Calculated properties

Q: What does r²SCAN-D4/SMD//B3LYP-D4 give for Ta–N bond cleavage in TaO(OH)2-NHTaO(OH)2 (a cluster model of an oxidized tantalum nitride surface) by OH⁻ in aqueous solution (3 additional explicit water molecules, 1 M etchant, hydrolysis) (remark: this method missed its lab check; the metal has fewer neighbors than in many solids, so may react far more easily than its film; the metal may hold too few waters; ωB97M-V's barriers on metals are below measured ones; forms with a further bridge, which can be much lower, were left out)?
A: The Gibbs energy barrier at 25 °C (largest rise from the reactants or any minimum reached first) is 37.6 kJ/mol and the log10 of the Eyring rate per bond in s⁻¹ (25 °C, 1 mol/L of etchant) is 6.2.

Q: What does LC-ωPBE-D3(BJ)/SMD//B3LYP-D4 give for H2O2 cleavage of the Si–N bond in SiF3–N(SiH3)2 (Si3N4 cluster model) in aqueous solution, without O–O bond scission (1 M etchant, 3 more waters treated explicitly, associative channel) (remark: this method missed its lab check; ωB97M-V's Si-N barriers are far below those from measured etch rates)?
A: The Gibbs energy barrier at 25 °C (largest rise from the reactants or any minimum reached first) is 49.5 kJ/mol and the log10 of the Eyring rate per bond in s⁻¹ (25 °C, 1 mol/L of etchant) is 4.1.

Task: estimate the r²SCAN-D4/SMD//B3LYP-D4 result for the aqueous cleavage of the Ti-N bond of Ti(OOH)(OH)2-NHTi(OH)3 (a cluster model of titanium nitride in peroxide) by water (hydrolyzed in pure water, 3 more waters included explicitly) (remark: this method missed its lab check; the metal has fewer neighbors than in many solids, so may react far more easily than its film; the metal may hold too few waters; ωB97M-V's barriers on metals are below measured ones; forms with a further bridge, which can be much lower, were left out).
Answer: Gibbs energy barrier at 25 °C (largest rise from the reactants or any minimum reached first) 15.7 kJ/mol and log10 of the Eyring rate per bond in s⁻¹ (25 °C, in pure water) 10.0

Q: What does r²SCAN-D4/SMD//B3LYP-D4 give for the aqueous oxidation of the Si-Si bond of SiH(SiH3)2-SiH3 (a cluster model of silicon) by HO2⁻ (6 further explicit waters, etchant at 1 mol/L, multistep oxidation) (remark: this method missed its lab check)?
A: The Gibbs energy barrier at 25 °C (largest rise from the reactants or any minimum reached first) is 40.4 kJ/mol and the log10 of the Eyring rate per bond in s⁻¹ (25 °C, 1 mol/L of etchant) is 5.7.

Q: What does PBE0-D3(BJ)/SMD//B3LYP-D4 give for the aqueous cleavage of the B-O bond of BF2-OSi(OH)3 (a cluster model of borosilicate glass) by HO2⁻ (keeping its O-O bond) (1 M etchant, 3 more waters treated explicitly, associative channel) (remark: this method missed its lab check; rough, as its top isn't a saddle)?
A: The Gibbs energy barrier at 25 °C (largest rise from the reactants or any minimum reached first) is 107.2 kJ/mol and the log10 of the Eyring rate per bond in s⁻¹ (25 °C, 1 mol/L of etchant) is -6.0.

Q: What does LC-ωPBE-D3(BJ)/SMD//B3LYP-D4 give for the aqueous cleavage of the Ge-O bond of GeH2(GeH3)-OH (a cluster model of germanium) by OH⁻ (1 M etchant, 3 more waters treated explicitly, associative channel) (remark: this method missed its lab check)?
A: The Gibbs energy barrier at 25 °C (largest rise from the reactants or any minimum reached first) is 45.2 kJ/mol and the log10 of the Eyring rate per bond in s⁻¹ (25 °C, 1 mol/L of etchant) is 4.9.

Q: What does r²SCAN-D4/SMD//B3LYP-D4 give for H3PO4-assisted hydrolysis of the Ge–Si bond in the SiGe cluster model GeH2(OH)-SiH3 in aqueous solution (3 more waters included explicitly, 1 mol dm⁻³ etchant, proceeds directly with no adduct) (remark: this method missed its lab check; ωB97M-V's barriers for Ge and SiGe are far above those from measured etch rates)?
A: The Gibbs energy barrier at 25 °C (largest rise from the reactants or any minimum reached first) is 160.0 kJ/mol and the log10 of the Eyring rate per bond in s⁻¹ (25 °C, 1 mol/L of etchant) is -15.2.

Q: What does r²SCAN-D4/SMD//B3LYP-D4 give for the reaction of NH2O⁻(aq) with the low-k SiOCH model cluster Si(OSiH3)(OH)2-CH3 that cleaves the Si–C bond (1 M etchant, 3 more waters treated explicitly, direct channel with no intermediate adduct, distinct from the lowest-lying path found) (remark: this method missed its lab check)?
A: The Gibbs energy barrier at 25 °C (largest rise from the reactants or any minimum reached first) is 143.6 kJ/mol.